First-principles data

| compound | system | method | result |
|---|---|---|---|
| second intermediate in the aqueous cleavage of the Ge-O bond of Ge(OH)3-OSiH3 (a cluster model of SiGe's oxide) by HF | 6 further explicit waters, etchant at 1 mol/L, associative path; at this point: adduct | B3LYP-D4/C-PCM | Ge-O bond distance (bond to the leaving group) 2.013 Å; Ge-F bond length (entering group) 1.835 Å; angle between the newly bound group and the leaving group at the reaction center 177 deg |
| first transition state in the aqueous cleavage of the Ge-O bond of Ge(GeH3)(OH)2-OGeH3 (a cluster model of germanium's native oxide) by water | 3 further explicit waters, in pure water, associative path; at this point: Ge-O forms and 2 H transfers | B3LYP-D4/C-PCM | Ge-O bond distance (bond to the leaving group) 1.880 Å; absolute value of the imaginary frequency 640 cm⁻¹; germanium–oxygen separation along the forming bond 1.991 Å; entering group–reaction centre–leaving group angle 88 deg |
| first transition state in the aqueous cleavage of the Ge-O bond of Ge(GeH3)2(OH)-OGeH3 (a cluster model of germanium's native oxide) by HF | 3 further explicit waters, etchant at 1 mol/L, associative path; at this point: Ge-F forms and H transfer | B3LYP-D4/C-PCM | Ge-O bond distance (bond to the leaving group) 1.884 Å; absolute value of the imaginary frequency 552 cm⁻¹; germanium–fluorine separation along the forming bond 2.203 Å; entering group–reaction centre–leaving group angle 84 deg |
| TS1 structure for attack of H₃PO₄ on Ge(OH)₃-OGe(OH)₃ (a molecular model of GeO₂) leading to Ge–O cleavage in water | no further explicit waters, etchant at 1 mol/L, associative path; at this point: Ge-O forms and H transfer | B3LYP-D4/C-PCM | Ge-O bond distance (bond to the leaving group) 1.870 Å; absolute value of the imaginary frequency 456 cm⁻¹; germanium–oxygen separation along the forming bond 2.027 Å; entering group–reaction centre–leaving group angle 86 deg |
| second transition state of water-phase Ge-O scission in the Ge silicate model GeF₃-OSi(OH)₃ by HCl | 3 further explicit waters, etchant at 1 mol/L, its parts already together, associative path; at this point: Ge-O forms | B3LYP-D4/C-PCM | Ge-O bond distance (bond to the leaving group) 1.802 Å; absolute value of the imaginary frequency 69 cm⁻¹; germanium–oxygen separation along the forming bond 2.730 Å; entering group–reaction centre–leaving group angle 75 deg |
| the third transition state in the aqueous cleavage of the Ge-O bond of Ge(OH)3-OGe(OH)3 (a cluster model of GeO2) by acid hydrolysis with H3O⁺ | 1 further explicit water, etchant at 1 mol/L, associative path; at this point: Ge-O breaks and H transfer | B3LYP-D4/C-PCM | Ge-O bond distance (bond to the leaving group) 2.812 Å; absolute value of the imaginary frequency 49 cm⁻¹ |
| first transition state in the aqueous cleavage of the Ge-O bond of GeH3-OH by water | 3 further explicit waters, in pure water, associative path; at this point: Ge-O forms and 2 H transfers | B3LYP-D4/C-PCM | Ge-O bond distance (bond to the leaving group) 1.942 Å; absolute value of the imaginary frequency 290 cm⁻¹; germanium–oxygen separation along the forming bond 2.501 Å; entering group–reaction centre–leaving group angle 178 deg |
| the first intermediate in the aqueous cleavage of the Ge-O bond of Ge(OH)3-OSiH3 (a cluster model of SiGe's oxide) by water | 6 further explicit waters, in pure water, associative path; at this point: adduct | B3LYP-D4/C-PCM | Ge-O bond distance (bond to the leaving group) 1.823 Å |
| the third intermediate in the aqueous cleavage of the Ge-O bond of Ge(OH)F2-OSiH3 (a cluster model of SiGe's oxide) by OH⁻ | 3 further explicit waters, etchant at 1 mol/L, associative path; at this point: adduct | B3LYP-D4/C-PCM | Ge-O bond distance (bond to the leaving group) 1.846 Å |
| TS2 of Ge-O bond cleavage in the GeO₂ model cluster Ge(OH)₃-OGe(OH)₃ under aqueous acid hydrolysis with H₃O⁺ | 2 further explicit waters, etchant at 1 mol/L, associative path; at this point: H transfer | B3LYP-D4/C-PCM | Ge-O bond distance (bond to the leaving group) 1.925 Å; absolute value of the imaginary frequency 563 cm⁻¹ |